DFT results

interstitial O in a stack of monoclinic HfO2(010) between W(110) electrodes with 5.6 more O per nm² (3.5 Å inside the electrode from interface 1, 9.4×10¹³ per cm²) was studied in DFT (PBEsol) (remark: one site in one model; includes a wider rearrangement of the stack; not checked against measurements), where its defect formation energy, E<sub>F</sub> set by the metal electrode, μ from the total energy of the O<sub>2</sub> molecule equals -0.09 eV.
the reaction Ru(C6H6)(chd)* → Ru(C6H6)* + chd* on Ru(0001) precovered with 7.5 H per nm² (1.59 nm² cell, chd: 1,3-cyclohexadiene) was studied in rev-vdW-DF2 (remark: this method missed its lab check on clean surfaces' barriers; the clean surface's value is doubtful; only an estimate, as no saddle converged; it binds differently on the clean surface), where its TS energy shift, covered minus clean surface, gas-referenced equals 2.11 eV.
Within r2SCAN meta-GGA, an O atom (bonded to 1 In, 1 Ga and 1 Zn; 2.67 Å from the defect) at an O vacancy (charge +2; the missing O was bonded to 1 Ga and 2 Zn; nearest metals Zn at 2.2 Å, Ga at 2.5 Å, Zn at 2.8 Å, Ga at 3.1 Å and Ga at 3.5 Å) in glassy InGaZnO<sub>4</sub> (remark: such values missed their lab check; a learned potential made the glass) is found to have a ¹⁷O QCC (C_Q) of 5.13 MHz and a η (EFG) of 0.33.
Within r2SCAN on r2SCAN+rVV10 geometries, an N atom (in C3H11AlN; bonded to 3 C and Al) of reacted AlH3(NMe3) (split into C3H11AlN (on Cu) and H (on Cu)) on bare Cu(111) (coverage 1.14 per nm²) (remark: other products may be lower; the hole is probably overscreened in this small cell) is found to have a N Bader charge (core-hole state, incl. hole charge) of -1.20 e and a ΔN<sub>Bader</sub> of the adsorbate (core-hole state minus ground state, overestimates charge transfer) of 0.60.
polar orthorhombic (Pca21) ZrO<sub>2</sub> with La on 6.25% of the cation sites and compensating vacancies on 1.56% of the O sites, with the dopants filling adjacent cation planes in turn, normal to the polar phase's b axis (stress-free Zr<sub>30</sub>La<sub>2</sub>O<sub>63</sub> supercell, uniform polarization switching with interchange of the polar and nonpolar layers) was studied in HSE06 on r2SCAN+rVV10 geometries, where its calculated energy gap (at the transition state) equals 4.94 eV.
Within DD-PBE0 on HSE06 geometries, the complex formed by a Si vacancy and a Si vacancy in c-Si (charge -1, spin 1/2, about Cs symmetry, nucleus: Si with 3 Si at 2.36 to 2.40 Å, 3.58 Å from the atom with the most spin, mean of 2 alike) (remark: the ground state is unsure; may not be the lowest state of this charge; may be spin-contaminated; not the lowest state that a search found) is found to have a ∫(ρ↑ − ρ↓) dV over the atom's Voronoi cell of 0.199 electrons.
Within RPBE on rescaled rev-vdW-DF2 geometries, O incorporated interstitially just under the mixed Al–Sc termination of Al<sub>3</sub>Sc(111) (1.1 O nm⁻², minimum-energy site for 2.15 Å ≤ depth ≤ 4.3 Å) (remark: the same calculation in rev-vdW-DF2 missed its lab check on pure metals) is found to have an O incorporation energy referenced to gaseous H<sub>2</sub>O minus H<sub>2</sub> (negative means exothermic) of -0.28 eV and a relative energy (on-surface oxygen taken as zero) of 1.53 eV.
WC in #187 (WC prototype, [10-10] tensile loading, all other stresses zero) was studied in r2SCAN meta-GGA, where its d(W–C) of the most stretched bond at tensile strain ε = 12.5% equals 2.344 angstrom, its d(W–C) of the most stretched bond at tensile strain ε = 15% equals 2.383 angstrom, its d(W–C) of the most stretched bond at tensile strain ε = 17.5% equals 2.427 angstrom, its d(W–C) of the most stretched bond at tensile strain ε = 20% equals 2.479 angstrom, its d(W–C) of the most stretched bond at tensile strain ε = 22.5% equals 2.539 angstrom and its d(W–C) of the most stretched bond at tensile strain ε = 25% equals 2.602 angstrom.
the Σ5 (310)[001] symmetric tilt grain boundary in bcc Mo (pulled along its normal at 0 K with the lateral lattice held, 52-site bicrystal 5.2 Å across at its narrowest with boundaries 13 Å apart, 450 eV cutoff, strain counted from the clean bicrystal's length, tension positive) was studied in RPBE (remark: not fully relaxed), where its normal traction at 11.25% strain equals 18.4 GPa and its normal traction at 12% strain equals 16.3 GPa.
Within PBEsol (partly with r2SCAN force constants) + T-matrix and Boltzmann transport, a Sn-on-P substitution in zinc-blende GaP (q = -1, n<sub>def</sub> = 1 × 10²⁰ cm⁻³, no scattering by free carriers) (remark: the same calculation in r2SCAN missed its lab check on dopants that give free carriers) is found to have a ⟨τ<sub>ph</sub>-def⁻¹⟩ at 0.5 THz (mass difference only) of 0.018 ns⁻¹, a ⟨τ<sub>ph</sub>-def⁻¹⟩ at 1 THz (mass difference only) of 0.38 ns⁻¹, a ⟨τ<sub>ph</sub>-def⁻¹⟩ at 1.5 THz (mass difference only) of 3.3 ns⁻¹, a ⟨τ<sub>ph</sub>-def⁻¹⟩ at 2 THz (mass difference only) of 31 ns⁻¹ and a ⟨τ<sub>ph</sub>-def⁻¹⟩ at 3 THz (mass difference only) of 21 ns⁻¹.
An O atom (bonded to 2 In and 1 Zn; 2.69 Å from the defect) at an O vacancy (charge +2; the missing O was bonded to 1 In, 1 Ga and 2 Zn; nearest metals Ga at 2.0 Å, Zn at 2.1 Å, Zn at 2.6 Å, In at 2.7 Å and Zn at 3.2 Å) in amorphous phase of In-Ga-Zn-O with 1:1:4 cation stoichiometry was studied in HSE06 on r2SCAN geometries (remark: such values missed their lab check; a learned potential made the glass; includes a lasting rearrangement of the glass), where its ¹⁷O QCC (C_Q) equals 5.10 MHz.
Within PBE0-D3(BJ)//ωB97X-D3(BJ), the appearance of H⁺ from gaseous SnH<sub>2</sub>(NH<sub>3</sub>) under electron impact (co-products: SnH(NH<sub>3</sub>) + 2 e⁻) (remark: not checked against measurements) is found to have a thermochemical threshold at 0 K of 16.29 eV.
Br on C's site in 3C-SiC in F-43m was studied in HSE06 + a hydrogenic model with r2SCAN's band mass, where its (0/+) level relative to the valence band maximum equals 2.19 eV and its (0/+) level's depth below the conduction band minimum equals 0.04 eV.
PtAl<sub>2</sub> in #225 (fluorite structure, uniaxial tension along [100], all other stress components relaxed) was studied in r2SCAN meta-GGA (remark: past the first instability in r2SCAN), where its volume strain ε<sub>V</sub> in tension at ε = 25% equals 5.1 %, its volume strain ε<sub>V</sub> in tension at ε = 27.5% equals 5.9 %, its volume strain ε<sub>V</sub> in tension at ε = 30% equals 6.8 %, its volume strain ε<sub>V</sub> in tension at ε = 32.5% equals 7.8 %, its volume strain ε<sub>V</sub> in tension at ε = 35% equals 9.2 % and its volume strain ε<sub>V</sub> in tension at ε = 37.5% equals 10.2 %.
Within DFT (PBEsol), w-Al<sub>0.67</sub>Sc<sub>0.33</sub>N:Y with Y at 8.33% of cation sites ((0001) film biaxially strained by -3%, one Al<sub>28</sub>Sc<sub>16</sub>Y<sub>4</sub>N<sub>48</sub> SQS, P reversal in 48 f.u., lowest path found, path unconstrained) (remark: not checked against measurements) is found to have a ferroelectric switching energy barrier of 66.7 meV per formula unit.
Within CCSD(T)//ωB97X-D3(BJ), the gas-phase dissociative electron attachment e⁻ + InH2(NMe2) → InH(NMe2)⁻ + H (remark: not checked against measurements) is found to have a thermochemical threshold at 0 K of 1.38 eV.
a shorted capacitor of wurtzite GaN (0001) between N-ended TiN(111) electrodes (8 cation planes thick, rock-salt TiN strained to fit the film, abrupt single-domain model) was studied in PBEsol in Quantum ESPRESSO on r2SCAN+rVV10 geometries (remark: the same calculation in HSE06 missed its lab check; the electrode is strained by up to 6.6%; an electrode reconstructed; sensitive to the k-mesh; in GaN, electron barriers came out too high and hole barriers too low), where its conduction-band offset from the electrode Fermi level (P away from the interface) equals 0.91 eV, its conduction-band offset from the electrode Fermi level (P toward the interface) equals 0.81 eV, its Schottky barrier for holes Φ<sub>Bp</sub> (P away from the contact) equals 1.04 eV and its hole Schottky barrier height with polarization pointing toward the interface equals 1.15 eV.
Within r2SCAN+rVV10, the reaction SiH2Cl2(g) → SiH2Cl* + Cl* (dissociative adsorption) at the two atoms of one dimer (bare Si and bare Si) on hydrogen-covered Si(001)-(2×1) surface, apart from the reaction site, with one phosphorus atom in the nearest equivalent top-layer site that has no bond to the reaction site (no H on P, 2.36 nm² surface cell) is found to have a ZPE correction to the activation barrier, relative to the adsorbed state of -0.01 eV, a zero-point correction to E<sub>TS</sub>, with the separated reactants as the zero of energy of 0.00 eV, a ZPE correction to the adsorption energy of the unreacted adsorbed state of 0.01 eV and a ZPE correction to the reaction energy, separated reactants → product of 0.02 eV.
Within transition-state theory on HSE06-D3(BJ)//r2SCAN+rVV10, the reaction [C4H9O3P]H* + Hf(NMe2)4 → [C4H9O3P]Hf(NMe2)3* + HNMe2 (Hf(NMe2)4 = tetrakis(dimethylamido)hafnium) at a full inhibitor layer of butylphosphonic acid (bound by BuPO3H2 + OH* → PC4H10O3* + H2O; 4.7 per nm²) on amorphous Ta<sub>2</sub>O<sub>5</sub> with 4.7 OH per 100 Å² of surface (A = 1.27 nm², P = 10 Pa) (remark: not checked against measurements; an unconfirmed saddle; one patch of a glass that a learned potential made; the separated products may be too high; the slab has a lower form; with estimated vibrations) is found to have a base-10 logarithm of the per-site net rate in s⁻¹ at 150 °C, assuming no competing reactions of -11.7, a base-10 logarithm of the per-site net rate in s⁻¹ at 250 °C, assuming no competing reactions of -10.3 and a base-10 logarithm of the per-site net rate in s⁻¹ at 350 °C, assuming no competing reactions of -9.3.
A Si atom (bonded to 1 F at 1.58 Å and 3 O at 1.58 to 1.66 Å; bonded to the added F; 1.5 Å into the amorphous SiO2 from the interface) at an O vacancy with added F (charge +1; 2.1 Å into the amorphous SiO2 from the interface) in a stack of a-SiO<sub>2</sub>-coated a-InGaZnO<sub>4</sub> was studied in HSE06 hybrid DFT (remark: one small model of the interface; includes a wider rearrangement of the stack; atoms move off their sites), where its ground-state intrinsic atomic orbital (IAO) charge on the silicon atom equals 1.86 e.
Within r2SCAN meta-GGA, an In atom (bonded to 6 O; 2.95 Å from the defect) at interstitial H (charge -1; as a hydroxyl; nearest metals Ga at 2.5 Å, Ga at 2.7 Å, In at 2.8 Å, In at 3.0 Å and Ga at 3.2 Å) in amorphous In-Ga-Zn oxide (In:Ga:Zn = 2:3:1) (remark: such values missed their lab check, which had only other elements; a learned potential made the glass; it may ionize in a larger cell; metals trap two of the electrons, and in HSE06 such forms are almost never as stable as charge +1; the sign means little, as η is near 1) is found to have a nuclear quadrupole interaction constant C_Q(¹¹⁵In) of -214 MHz and a η (EFG) of 0.93.
Within r2SCAN-D4//ωB97X-D3(BJ), the gas-phase dissociative electron attachment e⁻ + AlMe3(NHMe2) → AlMe3⁻ + HNMe2 (remark: not checked against measurements) is found to have a thermochemical threshold at 0 K of 1.13 eV.
substitutional Ga at a top-layer Si site of the Si-terminated CoSi<sub>2</sub>(111) surface was studied in rev-vdW-DF2, where its Ga z-coordinate relative to the top atoms of the clean slab (positive towards vacuum) equals 0.28 angstrom, its off-centre displacement of the gallium atom equals 0.28 angstrom, its closest gallium–cobalt contact distance equals 2.41 angstrom, its closest gallium–silicon contact distance equals 2.80 angstrom, its Bader effective charge of Ga equals 0.33 e and its largest shift in a host atom's position equals 0.03 angstrom.
An In atom (with a share of the trapped electrons; neighbours O at 2.19, 2.20, 2.27, 2.42 and 2.44 Å; nearest metal In at 2.97 Å; 2.66 Å from the defect) at interstitial H (charge -1; as a hydroxyl; nearest metals In at 2.5 Å, In at 2.7 Å, In at 2.7 Å, In at 2.7 Å and In at 2.8 Å) in a-In-Ga-O (cation ratio In:Ga = 3:1) was studied in LAK ΔSCF on r2SCAN geometries (remark: not checked against measurements; a learned potential made the glass; it may ionize in a larger cell; metals trap two of the electrons, and in HSE06 such forms are almost never as stable as charge +1; without the cell's charged background, about 0.2 eV higher per unit of positive charge), where its E<sub>B</sub>(In 3d) − ⟨E<sub>B</sub>(In 3d, defect-free film)⟩ equals -0.61 eV.